Simulation summary

Crystal	Symmetry	Method	Remark	Result
CrMnN2	I-42d, #122	DFT-r2SCAN	-	Cr–N nearest-neighbor distance 1.86 Å; Mn–N nearest-neighbor distance 2.00 Å
C21H14F2O2	P-1	r²SCAN+rVV10	-	mean Bader effective charge QB of C 0.13 e; mean Bader effective charge QB of H 0.08 e; mean Bader effective charge QB of O -1.20 e; mean Bader effective charge QB of F -0.69 e
CsBiMo2O8	P-3	DFT-HSE06	-	computed minimum direct energy gap 4.79 eV; computed band gap in the presence of spin-orbit coupling 4.14 eV; computed minimum direct band gap with spin-orbit coupling 4.14 eV
Cu2SrO4	I4_1/a, #88	DFT-r2SCAN	-	electron density-of-states effective mass 5.9 m0; conduction-band effective DOS at room temperature 3.6e+20 cm^-3; ΔE to next CB 0.35 eV; effective hole mass 10 m0; density-of-states mass md* for holes 25 m0; effective density of states at the valence band edge at room temperature 3.1e+21 cm^-3
Au2Ag9Pd	P4/mmm, #123	DFT-r2SCAN	-	second-order elastic constant C11 143 GPa; second-order elastic constant C12 102 GPa; second-order elastic constant C13 105 GPa; second-order elastic constant C33 142 GPa; second-order elastic constant C44 51.0 GPa; second-order elastic constant C66 47.7 GPa
NiFeAs4	P2/m, #10	DFT-r2SCAN	-	electron occupation of the 4p subshell per arsenic atom 3.4; centroid of the occupied As 4p PDOS (EF = 0) -3.84 eV
HgNa6Te4	Imm2, #44	r²SCAN+rVV10	-	mean Bader effective charge QB of Na 0.83 e; mean Bader effective charge QB of Hg 0.12 e; mean Bader effective charge QB of Te -1.28 e
eveite Mn2AsO5H	-	r²SCAN+U	-	me* along b 0.44 m0; me* along c 0.46 m0; electron effective mass along a 0.48 m0
VMnIr6	P4/mmm	DFT-r2SCAN	-	second-order elastic constant C11 607 GPa; second-order elastic constant C12 111 GPa; second-order elastic constant C13 223 GPa; second-order elastic constant C33 511 GPa; second-order elastic constant C44 253 GPa; second-order elastic constant C66 143 GPa
Pd6Ca2Ge	C2/m, #12	DFT-r2SCAN	-	mean Bader effective charge QB of Ca 1.40 e; mean Bader effective charge QB of Pd -0.52 e; mean Bader effective charge QB of Ge 0.33 e
Sm3Rh4Sn13	Pm-3n	DFT-r2SCAN	-	L* 81; CIELAB a* (+ red, − green) 0.00; color parameter b* -2; colour coordinate C* (CIELAB) 2
UPd3K2S6	Fmmm, #69	DFT-r2SCAN	-	average Bader volume per K atom 22.1 Å^3; average Bader volume per Pd atom 19.6 Å^3; average Bader volume per U atom 18.9 Å^3; average Bader volume per S atom 28.0 Å^3
Ru5Si3	Pbam, #55	DFT-r2SCAN	-	average Bader volume per Ru atom 14.8 Å^3; average Bader volume per Si atom 9.6 Å^3
In3PtRhTi3	P-6, #174	DFT-r2SCAN	-	electric field gradient (EFG) Vzz at indium nuclei -9.41 ×10²¹ V/m²; In quadrupolar asymmetry parameter ηQ 0.14; absolute value of the nuclear quadrupole coupling constant of indium 176 MHz; position of the highest-frequency peak in the indium NQR spectrum 29.2 MHz
Al4AuPt3Ca2	P-4m2, #115	DFT-r2SCAN	metallic, and in good metals electrons carry most of the heat	B/G ratio 5.03; longitudinal elastic wave velocity (vl) 4.01 km/s; transverse speed of sound 1.59 km/s; mean acoustic wave velocity 1.80 km/s; Debye temp. 201 K; minimum phonon thermal conductivity 0.56 W/(m K)
Hf2N	R-3m, #166	DFT-r2SCAN	-	ε2^inter(0.5 eV) 74; ε2^inter(0.75 eV) 26; ε2^inter(1 eV) 20; ε2^inter(1.25 eV) 18; ε2^inter(1.5 eV) 19; ε2^inter(2 eV) 19